Computed values

Q: What does r2SCAN+rVV10//rev-vdW-DF2 give for atomic F on Al-precovered (15.8 nm⁻²) Al/Rh-terminated RhAl(110) (simulation cell of 1.01 nm² in the surface plane) (remark: the same calculation in rev-vdW-DF2 missed its lab check on clean surfaces; the surface itself rearranges)?
A: The energy of adsorption (negative = exothermic) is -5.40 eV and the change in adsorption energy relative to the clean surface (positive = weaker binding) is -0.85 eV.

Q: What does ωB97X-D3(BJ) give for the product complex of the gas-phase protolysis IrF6 + CH3SH → Ir(CH3S)F5 + HF (quartet)?
A: The length of the Ir–F bond that is cleaved in the reaction is 3.49 Å, the MBO(Ir–F) for the bond broken during the reaction is 0.04, the length of the H–S bond that is cleaved in the reaction is 2.87 Å, the MBO(H–S) for the bond broken during the reaction is 0.00, the iridium–sulfur distance for the bond that the reaction forms is 2.32 Å and the Mayer bond order of the Ir–S bond formed in the reaction is 0.84.

Q: What does PBEsol ΔSCF on r2SCAN+rVV10 geometries give for an N atom (in C10H30N5Ta; bonded to 2 C and Ta, and to Hf of the surface; N-C 1.47 Å, N-Ta 2.32 Å, N-surface Hf 2.16 Å) of reacted Ta(NMe2)5 (split into C8H24N4Ta (on Hf and O) and C2H6N (on Hf)) on clean m-HfO2(001) (coverage = 0.95/nm2) (remark: its lab check passed, but had no case like this; the surface is metastable, as it has a lower form; includes a rearrangement of the slab; other products may be lower)?
A: The binding energy E_b of the nitrogen 1s level with respect to the vacuum level of the surface without adsorbates (calibrated to one measured line) is 403.71 eV.

Q: What does RPBE + harmonic transition-state theory on rescaled r2SCAN geometries and vibrations give for C interstitial migration in niobium(III) nitride (space group P-6m2, #187) (kick-out configuration with C in place of N at the energy minimum, transport in the fastest direction, lying within the (001) plane) (remark: not checked against measurements; most of the impurity would be trapped at vacancies, so a measured diffusivity would be lower)?
A: The log10 of the diffusion coefficient in m²/s at 100 °C is -34.2, the log10 of the diffusion coefficient in m²/s at 400 °C is -21.8, the log10 of the diffusion coefficient in m²/s at 800 °C is -16.0, the diffusion E_a (local Arrhenius slope, 400 °C) is 2.07 eV and the common logarithm of the diffusion frequency factor D₀ in m²/s at 400 °C is -6.3.

Q: What does r2SCAN+rVV10 give for the etch step (*N)SiF3 + HCl(g) + H2O(g) → *NH + H2O(g) + SiClF3(g) (HCl breaking the last Si-N back bond, with H2O as the proton's relay; once the site has reacted with 2 HF; the site also has a dative bond) on β-Si3N4(0001) with 6.0 NH2 and 6.0 NH per nm² (1.50 nm² cell) (remark: not checked against measurements; a proton is already shared or passed in the adsorbed state; the reference surface relaxed to a lower form)?
A: The ΔE_co-ads of the two molecules prior to reaction (negative means binding) is -1.72 eV.

Task: estimate the HISS result for V_O with 2 N substituting for 2 adjacent O, near the amorphous Al2O3/amorphous InGaZnO4 interface (6.4 Å into the a-InGaZnO4 from interface 1) (remark: one site in one model; a nearby site is lower; a lower state of another sort isn't counted; includes a wider rearrangement of the stack; an unsure charge correction; the same calculation in HSE06 missed its lab check).
Answer: ε(+6/+5) − E_VBM, a-InGaZnO4 1.60 eV

Q: What does r2SCAN with semicore states give for a Zn atom (bonded to 4 O at 1.90 to 2.03 Å) (the 2nd highest in coupling of 4 such) in amorphous In-Zn oxide (In:Zn = 1:3) (defect-free, quenched sample 5) (remark: such values missed their lab check; a learned potential made the glass)?
A: The C_Q(⁶⁷Zn) is -19.8 MHz.

Q: What does G₀W₀@r2SCAN + r2SCAN relaxation energies give for interstitial Pt (Pt_{i}) in tetraboron carbide (space group Cm, #8) (remark: a lower state may be missing; spin-orbit coupling matters here, and is left out; less sure for a partly filled d or f shell; an unsure finite-size correction; the host's gap may be too narrow; not converged with the cell's size; not checked against measurements)?
A: The trap level E_t − E_v (+2/+1) is 0.43 eV.

Q: What does HSE06+D3(BJ) give for a W vacancy near the interface of amorphous Al2O3 on monolayer WSe2 (monolayer WSe2 side of interface 2, 3.2 Å in, site with 6 Se neighbours) (remark: one site in one model; the carrier is trapped on other atoms nearby; this method missed its lab check)?
A: The disproportionation energy U_eff for 2 D^q → D^(q+1) + D^(q−1), q = 0 is 0.63 eV and the disproportionation energy U_eff for 2 D^q → D^(q+1) + D^(q−1), q = -1 is 0.52 eV.

Task: estimate the HSE06 on r2SCAN+rVV10 geometries result for W-site-doped 2H-WSe2 (P63/mmc) with an atomic ratio Os/(W + Os) of 4.17% (6.7×10²⁰ cm⁻³) (no SOC, bulk layered, periodic neutral dopants at the undoped r2SCAN+rVV10 lattice constants, mm2 site) (remark: not checked against measurements).
Answer: energy shift upon doping of the lowest component of the split valence band maximum -0.103 eV, spectral weight of the lowest sublevel of the split valence band edge 82 %, valence band edge shift due to doping (second split component from the bottom) 0.264 eV and Bloch spectral weight of the second level of the split VBM in order of increasing energy 14 %

Task: estimate the r2SCAN result for substitutional C on the O site next to interstitial K (C_{O}–K_{i}) in quartz (silicon(IV) oxide) (space group P3_221, #154) (minimum-energy configuration at every charge state) (remark: not checked against measurements).
Answer: trap level E_t − E_v (0/-1) 3.38 eV, dε(0/-1)/dP, referenced to the VBM 1 meV/GPa and d[E_C − ε(0/-1)]/dP 92 meV/GPa

Task: estimate the HSE06-D3(BJ)//r2SCAN+rVV10 result for the reaction Al* + 3 HCl(g) + en(g) → Al vacancy holding 3 H + AlCl3(en)(g) (en = ethylenediamine) at a top Al atom (originally bonded to 3 O) on bare alpha-Al2O3(0001) (lateral cell area of 1.37 nm²) (remark: not checked against measurements).
Answer: overall reaction energy, normalised to the number of atoms removed -3.25 eV